Simulation summary

[PBEsol] (11-20) Ti4InGeC2 surface [P-6m2], 7.7 Å thick film: work function = 3.49 eV
[PET-OMat-S (machine-learned potential)] Sr4BiBr5 [C2/m]: shear modulus (Hill average) = 5.71 GPa, Young's modulus (Hill average) = 13.91 GPa, Poisson's ratio (Hill average) = 0.219, longitudinal speed of sound in a polycrystal = 2.016 km/s, transverse speed of sound in a polycrystal = 1.210 km/s, elastic Debye temperature = 115.7 K
[HSE06] Na2Li2NpO5 [Cm] (remark: doubtful): computed widest gap near the Fermi level = 3.959 eV
[HSE06] TiVS4 [I41md]: density of states within about 0.4 eV of the Fermi level = 0.433 states/eV per atom
[HSE06] TiHg, (101) film, slab thickness of about 14 Å (remark: doubtful): work function = 4.44 eV
[r2SCAN+rVV10] KLaFe2O6 [P4/mmm], Vac_La^{0}, cell size N_atoms = 40: density of states within about 0.4 eV of the Fermi level = 0.247 states/eV per atom, spin polarisation near the Fermi level = -8.69 %, largest spin moment on one atom = 3.118 μB
[PBEsol] (1 0 0) AgCuAl2Te4 surface [I-42m], 12.1 Å thick film: computed band gap = 0.40 eV
[r2SCAN+D3(BJ)+SOC] (1 1 0) Mg2YAg surface [F-43m], 12.4 Å thick film: density of states within about 0.2 eV of the Fermi level = 0.710 states/eV per atom